At the r2SCAN+rVV10 level, a surface O atom (bonded to H and Si, and to Ga of the adsorbate; donating an H bond to O; 0.1 Å below the adsorbate-free surface's top heavy atom) beside intact adsorbed GaI3 on (101) surface of α-cristobalite SiO2 with a single-silanol density of 4.9 nm⁻² (adsorption density 0.61 nm⁻²) shows a bond length O-H of 0.98 Å, a bond length O-Si of 1.68 Å, a bond length O-Ga (to the adsorbate) of 2.02 Å and a hydrogen-bond length from H to its acceptor (donated to O) of 1.95 Å.
At the r2SCAN+rVV10 level, a surface O atom (bonded to H and Zn, and to Zn of the adsorbate; accepting an H bond from O; 0.1 Å above the adsorbate-free surface's top heavy atom) beside the adsorbed product of the step O-H* + ZnEt2 → O-ZnEt* + C2H6 on wurtzite ZnO(10-10) hydroxylated to 3.0 terminal and 3.0 bridging OH plus 3.0 adsorbed H2O per nm² (adsorption density 0.75 nm⁻²) (remark: the product may have lower forms) shows a bond length O-H of 0.96 Å, a bond length O-Zn of 1.97 Å, a bond length O-Zn (to the adsorbate) of 2.02 Å and a hydrogen-bond length from H to its acceptor (accepted from O) of 1.86 Å.
At the r2SCAN+rVV10 level, a surface O atom (bonded to H and Zr, and to Hf of the adsorbate; donating an H bond to O; 0.9 Å above the adsorbate-free surface's top heavy atom) beside reacted Hf(NEt2)4 (turned into C16H41HfN4 (with H from the slab, on O)) on (-111)-oriented monoclinic ZrO2 after surface hydroxylation (4.5 × 10¹⁴ OH/cm² in bridging sites) (adsorption density 0.56 nm⁻²) (remark: other products may be lower) shows a bond length O-H of 0.97 Å, a bond length O-Zr of 2.18 Å, a bond length O-Hf (to the adsorbate) of 2.16 Å and a hydrogen-bond length from H to its acceptor (donated to O) of 1.91 Å.
At the r2SCAN+rVV10 level, an O atom (bonded to H and C; accepting an H bond from O, donating 2 H bonds to O) of intact adsorbed acetylacetone (enol) on hydroxylated monoclinic HfO2(-111) slab carrying 2.3 terminal OH groups, 2.3 bridging OH groups and 2.3 H2O molecules per square nanometer of surface (adsorption density 0.76 nm⁻²) (remark: at best metastable, as a reacted form is lower) shows a bond length O-H of 1.00 Å, a bond length O-C of 1.32 Å, a hydrogen-bond length from H to its acceptor (accepted from O) of 1.90 Å, a shortest hydrogen-bond length from H to its acceptor (donated to O) of 1.77 Å and a height above the adsorbate-free surface's top heavy atom of 1.5 Å.
At the r2SCAN+rVV10 level, an O atom (bonded to 2 H, and to Si of the surface) of intact adsorbed H2O on adsorbate-free β-Si3N4(10-10) (adsorption density 0.76 nm⁻²) shows a bond length O-H of 0.97 Å, a bond length O-Si (to the surface) of 1.87 Å and a height above the adsorbate-free surface's top heavy atom of 2.0 Å.
At the r2SCAN+rVV10 level, a surface O atom (bonded to H and Pt; 0.9 Å above the adsorbate-free surface's top heavy atom) beside the adsorbed product of the step Pt(MeCp)Me3 → C9H15Pt* + H* (Pt(MeCp)Me3 dissociates at a C-H bond of the ring's methyl) on (2×2) phase of fcc-site O on Pt(111) at 1/4 ML coverage (adsorption density 0.94 nm⁻²) (remark: the program warned about the relaxation's electronic state; the product may have lower forms) shows a bond length O-H of 0.97 Å and a bond length O-Pt of 2.00 Å.
According to r2SCAN+rVV10, an O atom (bonded to H and C, and to In of the surface; donating an H bond to O) of intact adsorbed MeOH on bare (111) slab of bixbyite-phase In2O3 (adsorption density 0.56 nm⁻²) has a bond length O-H of 1.00 Å, a bond length O-C of 1.44 Å, a bond length O-In (to the surface) of 2.33 Å, a hydrogen-bond length from H to its acceptor (donated to O) of 1.76 Å and a height above the adsorbate-free surface's top heavy atom of 1.1 Å.
At the r2SCAN+rVV10 level, a surface O atom (bonded to H and Al, and to Al of the adsorbate; donating an H bond to O; level with the adsorbate-free surface's top heavy atom) beside intact adsorbed AlMe3 on AlN(10-10), with one OH on each top Al and one H on each top N (coverage 1.08 per nm²) (remark: the surface is metastable, as it has a lower form) shows a bond length O-H of 1.00 Å, a bond length O-Al of 1.77 Å, a bond length O-Al (to the adsorbate) of 1.91 Å and a hydrogen-bond length from H to its acceptor (donated to O) of 1.66 Å.
According to r2SCAN+rVV10, an O atom (in C5H8InO3; bonded to H and In, and to In of the surface; donating an H bond to O) of the adsorbed product of the step O-In(acac)2* + H2O → O-In(OH)(acac)* + Hacac (earlier: In(acac)3 binds at O-H and loses acac as Hacac) on amorphous InGaZnO4 with 6.9 OH per nm² (coverage 0.86 per nm²) (remark: one small patch, and a learned potential made the glass; the surface is metastable, as it has a lower form; the product may have lower forms) has a bond length O-H of 0.97 Å, a bond length O-In of 2.14 Å, a bond length O-In (to the surface) of 2.18 Å, a hydrogen-bond length from H to its acceptor (donated to O) of 1.97 Å and a height above the adsorbate-free surface's top heavy atom of 0.6 Å.
At the r2SCAN+rVV10 level, an O atom (bonded to H and C; donating an H bond to O) of intact adsorbed EtCOOH on (2×2) phase of fcc-site O on Ir(111) at 1/4 ML coverage (adsorption density 0.98 nm⁻²) (remark: at best metastable, as a reacted form is lower) shows a bond length O-H of 1.00 Å, a bond length O-C of 1.30 Å, a hydrogen-bond length from H to its acceptor (donated to O) of 1.60 Å and a height above the adsorbate-free surface's top heavy atom of 2.2 Å.
At the r2SCAN+rVV10 level, a surface O atom (bonded to H and 3 Mg, and to Hf of the adsorbate; donating 2 H bonds to O; 0.4 Å above the adsorbate-free surface's top heavy atom) beside intact adsorbed Hf(NMe2)4 on hydroxylated (111) surface of MgO with a bridging OH coverage of 13.1 nm⁻² (adsorption density 1.09 nm⁻²) shows a bond length O-H of 0.97 Å, a shortest bond length O-Mg of 2.26 Å, a longest bond length O-Mg of 2.33 Å, a bond length O-Hf (to the adsorbate) of 2.37 Å and a shortest hydrogen-bond length from H to its acceptor (donated to O) of 2.10 Å.